Task: estimate the r2SCAN result for Cr on Hf's site in monoclinic HfO2 (P21/c) (net spin 1 μB at charge +1 and 2 μB at charge 0) (remark: the host also self-traps holes; from an extrapolated curve; such barriers missed their lab check, and real ones can be far lower).
Answer: classical h⁺ capture barrier (CCD curve crossing, q$_{initial}$ = 0) 0.04 eV and hole capture barrier from Marcus theory (initial charge state 0) 0.06 eV

Q: What does optB88-vdW//rev-vdW-DF2 give for CH$_{3}$Cl* on the Si-terminated hexagonal MoSi$_{2}$(10$\bar{1}$1) surface (remark: the same calculation in rev-vdW-DF2 missed its lab check)?
A: The E$_{ad}$ (negative = bound) is -0.41 eV and the ΔE$_{form}$ with CH$_{4}$, HCl and H$_{2}$ gases as the energy reference is 0.42 eV.

Q: What does r²SCAN+rVV10 on rev-vdW-DF2 geometries give for an ordered monolayer of the carboxylic acid C19H38O2 (R-COOH → RCOO* + ½ H2, R = octadecyl) on bare W(110) (3.54 molecules per nm², 1 per cell) (remark: not checked against measurements)?
A: The bare-substrate work function is 5.02 eV.

Q: What does r2SCAN give for an In atom (bonded to 5 O and 1 H; to 6 O without the defect; 1.92 Å from the defect) at an O vacancy holding two H (charge 0; as two H on metals; the missing O was bonded to 2 In and 1 Zn; nearest metals In at 2.0 Å, Zn at 2.1 Å, In at 2.1 Å, Zn at 3.6 Å and Zn at 3.6 Å) in low-density non-crystalline InGaZnO$_{4}$ (mass density 5.53 g/cm³) (remark: such values missed their lab check, which had only other elements; a learned potential made the glass)?
A: The ¹¹⁵In quadrupolar coupling constant C_Q is -125 MHz and the quadrupole asymmetry parameter η is 0.67.

Task: estimate the PBEsol result for Mo (Im-3m) (in biaxial tension in (110), equal strains in the plane, free along its normal).
Answer: true stress averaged over the two in-plane directions at ε$_{biax}$ = 10% 23.8 GPa, true stress averaged over the two in-plane directions at ε$_{biax}$ = 11% 23.2 GPa and true stress averaged over the two in-plane directions at ε$_{biax}$ = 12% 21.9 GPa

Q: What does HSE06 (relaxed in HSE06) give for O interstitial in amorphous Ga-Zn-O (Ga:Zn = 1:5) (Fermi level at the CBM, chemical potential set by ½O$_{2}$, site forming a peroxide-type O–O dimer in the 0 charge state, with Zn neighbors at 1.93 and 2.08 Å from one atom and 1.94 and 1.98 Å from the other) (remark: a learned potential made the glass; not checked against measurements, and a related check on crystals missed; one site in one model; a lower form of another sort isn't counted)?
A: The defect formation energy, q = -1 is 0.32 eV.

Q: What does LDA + Kubo-Greenwood on PBEsol geometries give for randomly placed Cu vacancies in CuAl (C2/m) (6.0 per 100 lattice sites, or 12% of the Cu sites, atoms at rest, averaged over directions) (remark: not checked against measurements; over 15% unsure, as the sampled cells differ)?
A: The ρ$_{0}$ is 13.6 uOhm cm and the residual resistivity per unit defect concentration is 2.3 μΩ cm per % of sites.

Task: estimate the optB88-vdW//rev-vdW-DF2 result for adsorbed SiH(CH$_{3}$)$_{3}$ on Co(0001) (remark: the same calculation in rev-vdW-DF2 missed its lab check; some starts fell apart, so it may be short-lived).
Answer: E$_{ad}$ (negative = bound) -0.50 eV and ΔE$_{form}$ with CH$_{4}$, SiH$_{4}$ and H$_{2}$ gases as the energy reference 0.17 eV

Q: What does r²SCAN+rVV10 give for tetragonal P42/nmc Hf$_{0.5}$Zr$_{0.5}$O$_{2}$ with Sc substituting 6.25% of the cation sites and charge-compensating vacancies on 1.56% of the O sites (film constrained in plane to the (111) net of the polar phase, biaxially strained by +2%, own lowest-energy orientation, alloy modeled by one Hf$_{15}$Zr$_{15}$Sc$_{2}$O$_{63}$ SQS) (remark: the tetragonal cell is distorted, and is tetragonal only on average)?
A: The effective coordination number of O is 3.3 and the average bond distance of O to its bonded neighbors is 2.142 angstrom.

Q: What does harmonic transition-state theory on RPBE//rev-vdW-DF2 give for the reaction AlH2I* → AlHI* + H* on Cu(111)?
A: The log10 of the forward rate coefficient in s⁻¹ at 200 °C is 12.5, the log10 of the forward rate coefficient in s⁻¹ at 300 °C is 12.6, the log10 of the forward rate coefficient in s⁻¹ at 400 °C is 12.7 and the reactive sticking coefficient at 300 °C (log10) is 0.0.

Task: estimate the transition-state theory on rev-vdW-DF2//r²SCAN+rVV10 result for the reaction Ru(tmm)(CO)3 → Ru(tmm)(CO)2* + CO* (Ru(tmm)(CO)3 = tricarbonyl(trimethylenemethane)ruthenium) at a full inhibitor layer of ethanol (bound by EtOH → C2H5O* + ½ H2; 6.7 per nm²) on bare TiN(100) surface (1.78 nm² supercell, gas pressure 10 Pa) (remark: not checked against measurements; its electronic state is in doubt; with estimated vibrations).
Answer: Arrhenius activation energy E$_{a}$ with the adsorbed state as initial state, T = 250 °C 2.43 eV, log10[k(250 °C)/s⁻¹] for the adsorbed precursor state reacting -12.1 and log10(r$_{fwd}$ / s⁻¹) per site at 250 °C, reverse reaction neglected -23.2

Task: estimate the r²SCAN+rVV10 result for a single cobalt adatom supported on monolayer SnS$_{2}$ in the 1T phase.
Answer: closest S separation at the energetically most favourable adsorption site 2.18 angstrom, adsorption height at the most stable site, measured from the clean surface's topmost atom 0.05 angstrom, Bader partial charge at the energetically preferred site 0.49 e and absolute value of the Hirshfeld-projected spin moment on the adatom, most stable site 1.20 μB

Task: estimate the r²SCAN+rVV10 result for Cl on Te's site in rhombohedral Bi2Te3 (R-3m) (on the 3a site with 6 Bi neighbours at a mean 3.27 Å).
Answer: Q$_{Bader}$(Cl), q = +1 -0.72 e

Task: estimate the ωB97M-V//ωB97X-D3(BJ) result for the gas-phase dissociative ionization e⁻ + SiPh(OMe) → Si(OMe)⁺ + Ph + 2 e⁻ (remark: not checked against measurements).
Answer: 0 K thermochemical limit for the reaction 9.78 eV

Task: estimate the r2SCAN result for ruthenium in place of an tungsten atom in amorphous W$_{4}$N (arithmetic mean over sites) (remark: not checked against measurements; a learned potential made the glass; sites were chosen for an easy hop of the host's atom).
Answer: E$_{bind}$ to an adjacent W vacancy (> 0 for attraction) -0.07 eV, migration barrier into a neighboring W vacancy 0.78 eV and Q − Q$_{self}$ for the vacancy hop, with W as the self-diffusing atom (barrier difference less binding) 0.04 eV

Task: estimate the r2SCAN result for cleavage through a sheet of S on Ru sites in the (0001) plane of Ru (P63/mmc) (3.95 S per nm² or 1 per 4 primitive cells of the plane, neutral cell, cut between atomic planes 2.13 Å apart) (remark: not checked against measurements).
Answer: change in rigid work of separation per S atom relative to the pure crystal -2.38 eV, peak tensile stress in unrelaxed cleavage 29.5 GPa and relative change in cohesive strength (peak traction) vs. the pure crystal -25.5 %

Task: estimate the PBEsol result for sodium- and scandium-codoped wurtzite ZnO, with 4.17% and 4.17% of cation sites occupied, respectively (stress-free, Zn$_{44}$Na$_{2}$Sc$_{2}$O$_{48}$ SQS supercell, one configuration) (remark: not checked against measurements).
Answer: electromechanical coupling factor kt² 8.7 %

Q: What does RPBE//rev-vdW-DF2 give for the fragmentation of adsorbed RuH$_{2}$(PF$_{3}$)$_{2}$ into RuH$_{2}$(PF$_{3}$) and PF$_{3}$ adspecies on Al-terminated RuAl(100) (remark: this method puts whole depositions too far uphill; an adsorbate has partly split)?
A: The energy of reaction with all species adsorbed separately is 0.14 eV.

Q: What does PBEsol on HSE06 geometries give for a carbon–gold defect pair (C$_\text{i}$–Au$_\text{Si}$) in Si (charge -2, spin 1/2, about Cs symmetry, nucleus: Au with 5 Si at 2.42 to 2.52 Å, part of the defect, 3.48 Å from the atom with the most spin) (remark: transition-metal guests' couplings missed their lab check; another electronic state than HSE06's)?
A: The isotropic part of the ¹⁹⁷Au hyperfine tensor is -6.90 MHz and the gold-197 anisotropic hf parameter b (A∥ = a + 2b) is 10.6 MHz.

Task: estimate the PBE0-D3(BJ) result for the gas-phase reaction SiBr2(CH3)2 → C2H6 + SiBr2 (remark: not checked against measurements).
Answer: reaction enthalpy Δ$_{r}$H at T = 298 K 212.2 kJ mol⁻¹ and entropy of reaction at 298 K and 1 bar 151 J/(mol K)

Task: estimate the r²SCAN+rVV10 result for indium-doped wurtzite AlN (33.3% of cation sites) ((0001) film, -2% epitaxial strain, one Al$_{32}$In$_{16}$N$_{48}$ SQS supercell).
Answer: mass per unit volume 5.048 g/cc, effective polar optical phonon frequency in the plane normal to c 612 1/cm and effective polar phonon frequency along the c axis 575 1/cm

Task: estimate the LDA result for polar orthorhombic (Pca21) ZrO2 with Ce on 12.5% of the cation sites, with the dopants filling adjacent cation planes in turn, normal to the polar phase's b axis (stress-free, Zr28Ce4O64 cell, single domain, axis 1 the long one and 3 along the polarization as counted from fluorite) (remark: not checked against measurements).
Answer: piezoelectric modulus d$_{33}$ -4.4 pm/V, piezoelectric modulus d$_{31}$ 1.4 pm/V, piezoelectric modulus d$_{32}$ -2.2 pm/V, piezoelectric modulus d$_{15}$ -0.6 pm/V, piezoelectric modulus d$_{24}$ 10.4 pm/V and effective d33,f of a film clamped by its substrate, along c -4.74 pm/V

Task: estimate the PBEsol on HSE06 geometries result for a vacancy–aluminum defect pair (VGa–AlGa) in GaN (charge -1, spin 1, about C1 symmetry, nucleus: Ga with 4 N at 1.92 to 1.96 Å, 1.92 Å from the atom with the most spin, the 2nd highest in isotropic coupling's size of 3 such) (remark: the isotropic part lacks core polarization).
Answer: Fermi contact term for ⁶⁹Ga -41.1 MHz and axial hyperfine coupling constant b of ⁶⁹Ga (with A∥ = a + 2b) 0.65 MHz

Q: What does r²SCAN + Boltzmann transport with a constant mean free path give for GeLi$_{2}$Zn (P6$_{3}$/mmc, no. 194) (after r2SCAN structural relaxation) (remark: this method missed its lab check; the bands' parts of the mean Hall coefficient nearly cancel, so unequal scattering could change even its sign; so anisotropic that a polycrystal's value can lie far from the mean)?
A: The ordinary low-field Hall coefficient R$_{H}$ for B ∥ a at 295 K (negative for electrons) is -25.0 ×10⁻¹⁰ m³/C, the low-field ordinary R$_{H}$ (295 K, H ∥ c) is 29.3 ×10⁻¹⁰ m³/C and the orientationally averaged weak-field ordinary Hall coefficient at 295 K is -6.93 ×10⁻¹⁰ m³/C.

Task: estimate the ωB97M-V/C-PCM//B3LYP-D4 result for the SiHF(SiH$_{3}$)$_{2}$ + H$_{2}$O$_{2}$ reaction yielding H$_{2}$O + SiF(OH)(SiH$_{3}$)$_{2}$ in water (solutes in molecular (undissociated) form, 1 M in pure water, implicit solvation only) (remark: checked against only a few measurements).
Answer: reaction free energy at 25 °C -430.2 kJ mol⁻¹

Task: estimate the HSE06 on r²SCAN+rVV10 geometries result for antipolar orthorhombic Pbca HfO$_{2}$ with a lutetium cation fraction of 6.25% and a compensating oxygen-vacancy concentration of 1.56% of O sites (stress-free, Hf$_{30}$Lu$_{2}$O$_{63}$ SQS supercell, one configuration) (remark: not checked against measurements).
Answer: E$_{HOMO}$ − E$_{HOMO}$(polar Pca2_1 phase), anion-aligned -0.10 eV and conduction band edge relative to that of the polar Pca21 phase, with levels aligned at the anions -0.01 eV

Task: estimate the B2GP-PLYP-D3(BJ)//ωB97X-D3(BJ) result for the F-loss channel forming SiCl⁻ in DEA to gaseous SiFCl (remark: not checked against measurements).
Answer: 0 K thermochemical limit for the reaction 5.11 eV

Task: estimate the LDA result for polar orthorhombic (Pca21) ZrO2 with La on 6.25% of the cation sites and compensating vacancies on 1.56% of the O sites ((001) film at -2% biaxial strain, one quasi-random Zr30La2O63 cell, single domain, axis 1 the long one and 3 along the polarization as counted from fluorite) (remark: not checked against measurements; functionals disagree widely).
Answer: piezoelectric stress constant e33 -1.44 C m⁻²

Task: estimate the dielectric-dependent r²SCAN hybrid on r²SCAN geometries result for the 90° Shockley partial dislocation in BP (F$\bar{4}$3m, no. 216) (Burgers vector 1/6⟨112⟩, line along ⟨110⟩, glide plane (111), core structure: glide set, with the single-period reconstruction, dipole array with cores 16 Å apart) (remark: not checked against measurements; the cell has little or no gap, so it may not be converged; an electronic state is unsure).
Answer: total energy per unit length of dislocation line, E$_{core}$ + E$_{el}$ + E$_{SF}$, B/P core average 1.220 eV/Å

Q: What does r²SCAN+rVV10 give for a vacuum-separated ZrO$_{2}$ (111) slab containing 2 cation layers and constructed from the monoclinic structure (space group P21/c) (unpassivated) (remark: not checked against measurements)?
A: The average net cation charge from Bader analysis in cation layer 1 from the surface, mean of both surfaces is 2.63 e.

Q: What does r²SCAN-D4/SMD//B3LYP-D4 give for the aqueous cleavage of the Si-F bond of Si(OH)3-F by water (helped by F⁻) (microsolvated by 3 extra waters, 1 mol/L etchant, associative route) (remark: this method missed its lab check; the vibrations don't confirm a saddle)?
A: The Gibbs energy ΔG of transition state 2 (transfer of hydrogen) relative to the infinitely separated reactants at 25 °C is 28.0 kJ mol⁻¹.

Task: estimate the ωB97M-V//PBE0-D3(BJ) result for the gas-phase reaction [RhCl(cod)]2 → 2 RhCl(cod) (cod: 1,5-cyclooctadiene) (remark: not checked against measurements).
Answer: heat of dissociation at 298 K 235.1 kJ mol⁻¹, reaction free energy at 298 K and 1 bar 171 kJ mol⁻¹, reaction free energy at 500 K and 1 bar 126 kJ mol⁻¹ and reaction free energy at 700 K and 1 bar 81 kJ mol⁻¹